First-principles data

r2SCAN predicts that CoRuPd in R-3m has a bulk modulus B of 231 GPa.
r2SCAN predicts that KNaBa2B12Se2 in #20 has a bulk modulus B of 71 GPa.
r2SCAN+U+rVV10 gives CuCrO4 in #11 a bulk modulus B of 65 GPa.
r2SCAN gives B8 BaO a bulk modulus B of 73 GPa. Measurements on BaO (halite, Fm-3m) find a bulk modulus of 66.2 GPa (isothermal).
r2SCAN gives La2MgNiO6 in #148 a bulk modulus B of 168 GPa.
r2SCAN predicts that ZrTi3N4 in Cmmm has a bulk modulus B of 282 GPa.
r2SCAN predicts that CeZr6Sn16TcO48 in #162 has a bulk modulus B of 197 GPa.
r2SCAN+rVV10 predicts that RbAsS6 in #11 has a bulk modulus B of 11 GPa.
LDA predicts that PtAlO2 in #166 has a bulk modulus B of 253 GPa.
r2SCAN gives Pb2ZnSi2O7 in P42/mnm a bulk modulus B of 90 GPa.
r2SCAN+rVV10 gives ZnGa3As3Te in #160 a bulk modulus B of 67 GPa.
r2SCAN+U gives Ni3Mn3V4O16 in R32 a bulk modulus B of 119 GPa.